First-principles data

| Formula | Symmetry | Case | Theory | Result |
|---|---|---|---|---|
| Cu3Sn2Bi | P63/mmc | Sb substituting for Sn, 1 in 12 | SG4 | mean density of states in a window of roughly ±0.4 eV centred on EF 0.402 states/eV per atom |
| MnFePdNi(11-20) surface | P3m1, #156 | 3.8 Å thick film | SevenNet-0 (machine-learned potential) | γ_surf 1.69 J/m^2 |
| potassium aurate(III) | Cmcm, #63 | (100) facet, 4.3 Å thick film | r2SCAN+D4 | computed electronic band gap 2.04 eV |
| TaSi3C4 | P3m1, #156 | B on the Si site (site 2 of 3), 1 of 12 replaced | MACE-MPA-0 (machine-learned potential) | substitutional energy 1.65 eV |
| B8 aluminium arsenide | - | S on the As site, dopant: S, 8.33% | DFT-LDA | mean density of states in a window of roughly ±0.4 eV centred on EF 0.151 states/eV per atom |
| Ag8In2Sn | P-1 | neutral In vacancy, 33-atom cell, from the pure elements | r2SCAN meta-GGA | energy of formation 0.74 eV |
| In2CoNiSb2(11-20) surface | R3m, #160 | 8.7 Å thick film | r2SCAN meta-GGA | γ_surf 0.82 J/m^2 |
| Ba3SrAu2O | Immm | - | MACE-MPA-0 (machine-learned potential) | bulk modulus 32 GPa |
| W3P | C2, #5 | S on the P site, 1 of 8 replaced | MACE-MPA-0 (machine-learned potential) | substitutional energy 1.58 eV |
| Ga3Al2P3Sb2(11-20) surface | R3m, #160 | 4.0 Å thick film | DFT-LDA | EA 3.84 eV |
| BaSr3Se3Te | Immm, #71 | - | HSE06 hybrid DFT | Voigt–Reuss–Hill shear modulus 24.85 GPa; isotropic Young's modulus in the Voigt–Reuss–Hill (VRH) scheme 61.57 GPa; energy of mixing ΔE_mix (reference states: Ba4Se3Te and Sr4Se3Te, both in space group I4/mmm) 21.05 meV/atom; ν_VRH 0.239; longitudinal acoustic velocity (polycrystalline average) 3.949 km s⁻¹; polycrystalline transverse sound velocity 2.313 km s⁻¹ |
| Ti5Se4 | I4/m | In substituting for Ti (12-fold site), 1 in 15 | r2SCAN meta-GGA | unit-cell parameter a 9.796 Å; unit cell dimension c 3.439 Å; average nearest-neighbor distance at the 12-coordinate dopant site 2.891 Å; relative change in mean atomic volume 0.755 % |